crystal & symmetry & system & functional & remark & result \\
\hline
silicon-I & - & complex of substitutional Au and substitutional N, charge 0, spin 1, about C3v symmetry, nucleus: Si with 4 Si at 2.35 to 2.36 Å, 7.7 Å from the atom with the most spin, mean of 6 alike & r2SCAN on HSE06 geometries & the ground state is unsure; the isotropic part lacks core polarization & Si-29 contact hyperfine constant -4.86 MHz; ²⁹Si anisotropic HFCC A_aniso (A∥ = A_iso + 2A_aniso) -1.14 MHz \\
Cu adatom (single) on Cu(100), top layer Cu_3Ta in composition & - & - & transition-state theory on RPBE with r2SCAN+rVV10's prefactor & not checked against measurements; the adatom is partly embedded, or the surface buckles under it; the added element's arrangement is assumed; the prefactor is assumed, and may be tenfold off & atomic exchange rate per path, adatom with surface atom, at 25 °C 6.2e+08 s⁻¹; atomic exchange rate per path, adatom with surface atom, at 100 °C 3.6e+09 s⁻¹; atomic exchange rate per path, adatom with surface atom, at 250 °C 2.8e+10 s⁻¹; atomic exchange rate per path, adatom with surface atom, at 400 °C 8.5e+10 s⁻¹ \\
the aqueous half-reaction [Cu(NO3)2(H2O)4] + e⁻ ⇌ [Cu(NO3)2(H2O)2]⁻ + 2 H2O & - & ligand, in any protonation state: nitrate & ωB97M-V/SMD//B3LYP-D4 with no outer waters and a literature proton hydration energy & this method missed its lab check; the method's mean absolute error on like measurements is 0.49 V & standard half-cell reduction potential versus SHE 0.60 V \\
CNH2 on Al/Sc-terminated Al3Sc(111) & - & - & r2SCAN+rVV10//rev-vdW-DF2 & the same calculation in rev-vdW-DF2 missed its lab check & reaction energy to form it from the gases CH4, NH3 and H2 1.79 eV \\
electron-induced dipolar dissociation of gaseous PdH2 into H⁻ and PdH⁺ & - & - & r2SCAN-D4//ωB97X-D3(BJ) & not checked against measurements; a species has a lower, rearranged form & thermodynamic threshold energy at 0 K 9.53 eV \\
AlHI2 adsorbed on the (100) facet of RuAl with Al as the terminating layer & - & - & RPBE//rev-vdW-DF2 & the same calculation in rev-vdW-DF2 missed its lab check on binding energies & harmonic free energy of adsorption at 10 Pa and 200 °C -0.58 eV; harmonic free energy of adsorption at 10 Pa and 300 °C -0.30 eV; harmonic free energy of adsorption at 10 Pa and 400 °C -0.03 eV \\
(W_MoV_Se) pair in suspended monolayer 2H-MoSe2 & - & - & r2SCAN+rVV10 & - & most stable charge state for E_F at midgap 0.00 e \\
Ru2Al3 & I4/mmm & (111) top surface, current in that plane and perpendicular to [1-10], single crystal with fully diffuse surfaces & r2SCAN + a Boltzmann size-effect model & not checked against measurements; its bulk resistivity comes from a calculation that missed its lab check & electrical resistivity at T = 295 K for a square cross-section interconnect line with 5 nm width 102 μΩ·cm; electrical resistivity at T = 295 K for a square cross-section interconnect line with 10 nm width 59.8 μΩ·cm; electrical resistivity at T = 295 K for a square cross-section interconnect line with 20 nm width 39.3 μΩ·cm \\
germanium-I & - & complex of substitutional P and an interstitial F atom, at the measured lattice, charge 0, C3v symmetry, local vibrational mode: the highest of 2, 2-fold degenerate & RPBE & the cell may be too small & harmonic vibrational frequency (64-site supercell, single k-point) 341 cm-1 \\
InGaZnO4 (amorphous) & - & In atom (bonded to 5 O; 3.91 Å from the defect) at interstitial H (charge -1; as H on metal; nearest metals Zn at 1.8 Å, In at 2.0 Å, Ga at 2.8 Å, Ga at 3.1 Å and In at 3.2 Å) & r²SCAN & not checked against measurements; a learned potential made the glass; usually not the lowest form at this charge; without the cell's charged background, about 0.2 eV higher per unit of positive charge; with the core hole its sign may differ & In 1s binding energy shift without final-state effects, relative to the In average in the defect-free film -0.36 eV; initial-state ΔBE(In 1s) vs. the same atom without the defect 0.04 eV \\
Ru(cyclo[C(CHCH3)CHCHCHCHCH])(chd) adsorbed on Ru(0001) & - & chd: 1,3-cyclohexadiene & r2SCAN+rVV10//rev-vdW-DF2 & the same calculation in rev-vdW-DF2 missed its lab check & formation energy E_f with respect to solid ruthenium and gaseous CH4 and H2 12.07 eV \\
pristine Cr2O3(01-12) surface & - & reaction Cr* + SiCl4(g) → [1 Si in Cr's place, with 1 Cl adsorbed]* + CrCl3(g) at a top Cr atom (originally bonded to 5 O), 1.32 nm² slab cell & rev-vdW-DF2//r2SCAN+rVV10 & not checked against measurements & ΔE of the conversion reaction 0.37 eV \\
niobium metal & Im-3m & Ru dissolved & PBEsol on r2SCAN geometries & the same calculation in r2SCAN missed its lab check & activation energy for interstitial diffusion at equilibrium, referenced to the most stable site 3.84 eV \\
the aqueous cleavage of the Ge-Ge bond of GeH(GeH3)(OH)-GeH3 (a cluster model of germanium) by F⁻ & - & 3 further explicit waters, etchant at 1 mol/L, direct path with no adduct & ωB97M-V/SMD//B3LYP-D4 & this method missed its lab check & ΔG of the reactant complex vs. separated reactants (25 °C) 28.9 kJ mol⁻¹; free energy of activation for step 1 (Ge-Ge bond rupture with Ge-F bond formation) relative to the separate reactants at 25 °C 115.5 kJ mol⁻¹; ΔG(separated reactants → intermediate) at 25 °C, with the bond cleaved and a new substituent on the central atom 105.2 kJ mol⁻¹; G(TS2) − G(separated reactants) for H transfer at 25 °C 126.4 kJ mol⁻¹; relative free energy of the product complex (PC) at 25 °C, with the sum of the isolated reactants set to zero 44.3 kJ mol⁻¹ \\
bixbyite indium(III) oxide & - & interstitial H atom, in the energetically most favorable arrangement on its migration route & r²SCAN & not checked against measurements & lowest eigenvalue of the elastic dipole tensor in charge state +1, with the Fermi level at the VBM (positive for lattice expansion) 2.9 eV; elastic dipole P_mid (intermediate eigenvalue, positive for outward expansion of the crystal), charge +1, E_F = VBM 3.7 eV; highest elastic dipole principal value for the defect with charge +1, Fermi level at the top of the valence band (expansion positive) 5.3 eV \\
ZrAl & Cmcm & 0.2 at.% excess Al & RPBE + transition-state theory with r2SCAN vibrations & the same calculation in r2SCAN missed its lab check on diffusion in compounds; a lower path may exist & Arrhenius activation energy of the c-axis mass-transport diffusion coefficient of complete formula units (not a tracer coefficient) at 300 °C 3.45 eV; log10[D_f.u. (cm² s⁻¹)] for net mass transport, not tracer diffusion, at 100 °C, ∥ c -48.9; log10[D_f.u. (cm² s⁻¹)] for net mass transport, not tracer diffusion, at 300 °C, ∥ c -33.0; log10[D_f.u. (cm² s⁻¹)] for net mass transport, not tracer diffusion, at 400 °C, ∥ c -28.4 \\